Calculated properties

Within r²SCAN, the N-Si pair (N_{O}–Si_{Y}) in cubic Y2O3 (charge +2, C1 symmetry, atom: the defect's Si, with 3 O and 1 N as neighbours) is found to have a largest wavenumber from the one-atom partial Hessian (rest of the lattice frozen) of 609 cm⁻¹, a middle principal Einstein frequency of the atom with the rest of the lattice held fixed of 597 cm⁻¹ and a lowest principal Einstein frequency of the atom with the rest of the lattice held fixed of 565 cm⁻¹.
AlP (F-43m) with Ge on 1.56% of the Al sites (3.8×10²⁰ cm⁻³) (periodic array of neutral dopants, at the undoped r2SCAN lattice, no spin-orbit coupling) was studied in TASK on r2SCAN geometries (remark: not checked against measurements; dopant states pin the Fermi level, so the carrier count is an estimate), where its M_tot per dopant equals 0.66 μ_B, its μ(Ge) equals 0.14 μ_B and its magnetic moment on the atoms neighboring Ge equals 0.14 μ_B.
Within ωB97M-V/SMD//B3LYP-D4 with 12 explicit outer waters, [Zr(C10H14N2O8)(H2O)2]²⁺(aq) (dodecahedral, singlet, ligand bound by 2 amine N and 4 carboxyl O, protonated at carboxyl O ×2; ligand, in any protonation state: ethylenediaminetetraacetate) (remark: a species often fell apart among outer waters) is found to have a sum of IAO charges on the outer-shell water molecules of 0.63 e.
Within r2SCAN+rVV10, a shorted capacitor of wurtzite AlN (0001) on Pt(111) and under Ti-ended TiN(111) (8 cation planes thick, fcc Pt and rock-salt TiN strained to fit the film, abrupt single-domain model, polarized away from the top interface, at the interface that the polarization points toward) (remark: not checked against measurements) is found to have an out-of-plane separation Δz between the film's outermost cations and the electrode's terminating plane of 2.36 Å, a first-layer buckling of the electrode of 0.16 Å, an areal charge density σ of the nearer electrode half from Bader analysis of -6.97 e/nm², an average net charge on the film's outermost nitrogen atoms from Bader analysis of -2.36 e and a greatest out-of-plane protrusion of the film's N atoms past its interfacial cation layer of -0.65 Å.
Within HISS, tin on the gallium site with added hydrogen near the interface of a-HfO2 on a-InGa3Zn2O8 (1.2 Å into the amorphous InGa3Zn2O8 from interface 1) (remark: one site in one model; includes a wider rearrangement of the stack; not checked against measurements) is found to have a H binding energy at fixed charge state q = +1 (free-atom reference, positive = bound) of 1.10 eV, a hydrogen binding energy (positive when bound, relative to the free atom) for EF at the top of the valence band of amorphous InGa3Zn2O8 of 6.35 eV, an energy released on binding a free H atom, with the Fermi level at mid-gap of amorphous InGa3Zn2O8 of 4.44 eV and a binding energy of H relative to a free H atom (positive if bound), Fermi level at the CBM of amorphous InGa3Zn2O8 of 2.54 eV.
gaseous Cr(C6H6)(CO)3 (name: (benzene)tricarbonylchromium) was studied in PBE0-D3(BJ)//ωB97X-D3(BJ) (remark: not checked against measurements; the double hybrid and the other functionals disagree; the ion is at best metastable; a dipole-bound anion wouldn't show in this basis), where its adiabatic electron affinity equals 0.22 eV.
An O atom (bonded to 3 In and 1 Ga; 3.73 Å from the defect) at an O vacancy (charge +2; the missing O was bonded to 4 In; nearest metals In at 2.1 Å, In at 2.4 Å, In at 2.4 Å, In at 2.7 Å and In at 3.6 Å) in amorphous 10:1:1 indium-gallium-zinc oxide was studied in LAK on r2SCAN geometries (remark: such values missed their lab check; a learned potential made the glass), where its ¹⁷O quadrupole coupling C_Q (eQV_zz/h) equals 3.61 MHz.
The F-Si pair (F_{O}–Si_{Hf}) in hafnon (HfSiO4) (charge 0, spin 1/2, about C1 symmetry, nucleus: O with 2 Si at 1.66 to 1.74 Å and 1 Hf at 2.35 Å, 1.74 Å from the atom with the most spin) was studied in PBEsol on HSE06 geometries, where its ¹⁷O hyperfine coupling (Axx + Ayy + Azz)/3 equals -76.8 MHz, its electron–nuclear dipolar coupling constant T for ¹⁷O (A∥ = A_iso + 2T) equals -7.95 MHz, its ¹⁷O quadrupole coupling constant equals -4.66 MHz and its Voronoi spin population of the atom equals 0.054 electrons.
Within RPBE on rescaled rev-vdW-DF2 geometries, zirconium replacing one silicon atom in the outermost layer of the (0001) surface of Ti5Si3 terminated by silicon and titanium (remark: the same calculation in rev-vdW-DF2 missed its lab check on pure metals) is found to have a Zr-for-Si substitution energy vs. solid zirconium and silicon of 2.54 eV and an energy of segregation from the corresponding site 5.1 Å deep to this site (negative if favorable) of -1.32 eV.
Within r2SCAN + transition-state theory with a kT/h prefactor, V_O near the interface of HfO2/SiO2 on Si0.75Ge0.25(001) pseudomorphically strained to Si (0.7 Å into the amorphous SiO2 from interface 1, the upper (001) face of Si0.75Ge0.25 against SiO2, total charge 0, reaction: Si-Si + H2O → Si-OH + H-Si) (remark: one path at one site in one model; not checked against measurements) is found to have a log₁₀ of the forward reaction rate (s⁻¹) including zero-point energy at 125 °C of 5.3, a log₁₀ of the forward reaction rate (s⁻¹) including zero-point energy at 400 °C of 8.6, a base-10 logarithm of the reverse rate constant (s⁻¹) including zero-point energy at 125 °C of -14.3 and a base-10 logarithm of the reverse rate constant (s⁻¹) including zero-point energy at 400 °C of -3.0.
anatase-phase TiO2 in which 1 Zn and 2 Ta replace Ti atoms in a cell of 16 formula units (lowest arrangement found, stress-free) was studied in LDA (remark: the same calculation in r2SCAN+rVV10 missed its lab check; the rutile cell can't hold a distortion that may lower it; these methods wrongly put other TiO2 phases below rutile), where its total energy with respect to the rutile phase equals -14.0 meV per formula unit.
A Ga atom (neighbours O at 1.86, 1.87 and 1.87 Å; H at 1.64 Å; nearest metal Ga at 3.01 Å; 1.64 Å from the defect) at interstitial H (charge -1; as H on metal; nearest metals Ga at 1.6 Å, In at 1.9 Å, Ga at 2.9 Å, In at 3.3 Å and Ga at 3.4 Å) in amorphous 2:3:1 indium-gallium-zinc oxide was studied in LAK ΔSCF on r2SCAN geometries (remark: not checked against measurements; a learned potential made the glass; usually not the lowest form at this charge; includes a lasting rearrangement of the glass; without the cell's charged background, about 0.2 eV higher per unit of positive charge), where its Ga 2p chemical shift in binding energy, referenced to the average of all Ga sites in the defect-free film equals 0.10 eV.
An O atom (bonded to H and C, and to Hf of the surface) of intact adsorbed tBuOH on amorphous HfO2 with 6.7 OH groups/nm² (coverage 0.84 per nm²) was studied in r2SCAN on r2SCAN+rVV10 geometries (remark: one small patch, and a learned potential made the glass), where its ground-state Bader charge of O equals -1.24 e, its q_Bader(O) with the core hole (hole charge included) equals -0.79 e and its Bader electrons gained by the adsorbate upon core-hole creation (overestimates the charge transfer) equals 0.14.
The reaction OH(surface) + HBr(g) → Br(surface) + H2O(g) on AlN(10-10) with 2.2 × 10¹⁴ OH cm⁻² replaced by Br, starting from one OH per top Al and one H per top N (0.93 nm² cell) was studied in rev-vdW-DF2//r2SCAN+rVV10 (remark: not checked against measurements; the starting surface has a lower form), where its cumulative average reaction energy up to this coverage, starting from zero equals -0.11 eV and its coverage-averaged reaction energy, 1.1 nm⁻² → this coverage equals -0.07 eV.
rutile TiO2 with 1 Nd for Ti and 1 Ta for Ti in 16 formula units (lowest arrangement found, stress-free, space group Cm, the ideal rutile cell's axes a ≤ b) was studied in PBEsol on r2SCAN+rVV10 geometries (remark: not checked against measurements; the rutile cell is partly reconstructed; the rutile cell can't hold a distortion that may lower it), where its mean Born dynamical charge of titanium in the a direction equals 6.07 e, its mean Born effective charge Z*bb of Ti equals 6.07 e, its site-averaged BEC of Ti along c equals 7.16 e, its mean Born dynamical charge of neodymium in the a direction equals 4.32 e, its mean Born effective charge Z*bb of Nd equals 4.32 e and its site-averaged BEC of Nd along c equals 4.99 e.
the aqueous oxidation of the Si-H bond of Si(OSiH3)2(SiH3)-H (a cluster model of silicon's native oxide) by H2SO5 (3 further explicit waters, etchant at 1 mol/L, its parts already together, multistep oxidation) was studied in ωB97M-V/SMD//B3LYP-D4 (remark: this method missed its lab check; a structure keeps a stray imaginary mode), where its electronic energy of the adduct intermediate relative to the separated reactants equals 8.5 kJ mol⁻¹.
The Li-N pair (Li_{Mg}–N_{O}) in MgO (charge -1, spin 1/2, about C4v symmetry, nucleus: O with 6 Mg at 2.09 to 2.15 Å, 2.97 Å from the atom with the most spin, mean of 4 alike) was studied in HSE06, where its ¹⁷O hyperfine coupling (Axx + Ayy + Azz)/3 equals -4.71 MHz, its electron–nuclear dipolar coupling constant T for ¹⁷O (A∥ = A_iso + 2T) equals -2.98 MHz, its ¹⁷O quadrupole coupling constant equals -0.10 MHz, its Voronoi spin population of the atom equals 0.015 electrons, its s contribution to the site's PAW-sphere spin magnetisation equals 0.001 electrons and its atomic p spin population ρp (PAW sphere) equals 0.013 electrons.
Within PBEsol, zb-GaN:Ca,Ge with Ca on 25% and Ge on 25% of cation sites (stress-free, one quasi-random Ga24Ca12Ge12N48 cell) (remark: not checked against measurements) is found to have a lattice parameter a of 4.664 Å.
Within r2SCAN-D4/SMD//B3LYP-D4, the rupture of the Ti–N bond of Ti(OH)3-NHTi(OH)3 (a molecular model of the oxidised surface of titanium nitride) by the H2PO4⁻ anion in water (3 further explicit waters, etchant at 1 mol/L, a path on which the metal first binds the new group) (remark: this method missed its lab check; includes the metal's uptake of water; the metal may hold too few waters; forms with a further bridge, which can be much lower, were left out) is found to have a Gibbs free energy of the reactant complex relative to the separated reactants at 25 °C of -37.6 kJ mol⁻¹, a Gibbs free energy change at 25 °C from the separated reactants to transition state 1 (Ti-O bond-forming step) of -20.3 kJ mol⁻¹, a ΔG for forming the first intermediate, with the bond unbroken and a new non-water ligand on the metal, from the separate reactants at 25 °C of -80.0 kJ mol⁻¹, a Gibbs energy at 25 °C of the second transition state, where the titanium–oxygen bond forms, referenced to infinitely separated reactants of -49.8 kJ mol⁻¹, a free energy of intermediate 2, with the bond unbroken and a new non-aqua ligand on the metal centre, relative to the isolated reactants at 25 °C of -72.1 kJ mol⁻¹ and a Gibbs free energy of TS3 (Ti-N bond cleavage) relative to the separated reactants at 25 °C of -51.7 kJ mol⁻¹.
Within r2SCAN+rVV10, a single Cu adatom at a type-A step edge (square microfacet) of Zr(0001) (remark: this method missed its lab check on barriers; the slab's magnetism may be an artefact) is found to have a migration barrier on the upper terrace, by hopping of 0.072 eV, an activation energy for adatom hopping along the foot of the step of 0.398 eV, an energy barrier for an adatom at the upper step edge to hop down to the lower terrace of 0.681 eV, an Ehrlich–Schwoebel barrier for hopping (step-descent saddle energy minus terrace saddle energy) of 0.682 eV, an interlayer diffusion barrier by the exchange (push-out) mechanism, from the upper step edge of 0.351 eV and an ESB for descent by exchange (descent transition state relative to terrace transition state) of 0.351 eV.
Within RPBE, an ordered alloy with In substituting for 1 of 16 Ru atoms in Ru (P6_3/mmc, no. 194) (neutral Ru15In cell of symmetry P-6m2) is found to have an average lattice parameter a referred to the host unit cell of 2.757 Å and a mean cell parameter c, normalised to the host cell of 4.368 Å.
Within DD-r2SCAN, the W-vacancy pair (W_{In}–v_{Ga}) in monoclinic InGaZnO4 (P2/m, no. 10) (with its cations ordered, on the In site with 6 O neighbours at a mean 2.19 Å, net spin 0 μB at charge 0 and 1 μB at charge -1, in a metastable form at charge 0) (remark: the same atoms are lower as another defect; such values missed their lab check) is found to have a Franck–Condon relaxation energy in charge state 0 after a vertical transition from charge state -1 of 1.17 eV, a Huang–Rhys factor S for relaxation in charge state 0 from the geometry of charge state -1 of 44, an accepting-mode phonon energy ħΩ for charge state 0, along the 0/-1 configuration coordinate of 22 meV, a Franck–Condon relaxation energy in charge state -1 after a vertical transition from charge state 0 of 1.22 eV, a Huang–Rhys factor S for relaxation in charge state -1 from the geometry of charge state 0 of 47 and an accepting-mode phonon energy ħΩ for charge state -1, along the 0/-1 configuration coordinate of 22 meV.
Within DD-r2SCAN, Cl on C's site next to N on C's site in 4H-SiC (P63mc) (in its lowest form at each charge) (remark: not checked against measurements) is found to have a charge-state transition level (+2/+1) referenced to the VBM of 2.32 eV, a d(ET − EV)/dp, +2/+1 level of 5 meV/GPa and a d[EC − ε(+2/+1)]/dP of -2 meV/GPa.
Within r2SCAN+rVV10, Be/Sn co-doped rocksalt AlN with 12.5% Be and 12.5% Sn on the cation sites (stress-free, one quasi-random Al36Be6Sn6N48 cell) (remark: this method missed its lab check) is found to have a total energy difference with respect to the wurtzite phase of 384.2 meV per formula unit.